Calculated properties

With RPBE//rev-vdW-DF2, we obtain for the dissociation of adsorbed N(CH3)2 into adsorbed CH3NCH2 and H on the Si-terminated (111) surface of C54-phase TiSi2 with 8.8 preadsorbed Si atoms per nm² (1.36 nm² surface supercell) (remark: not checked against measurements) a reaction energy with each species adsorbed separately of 0.73 eV.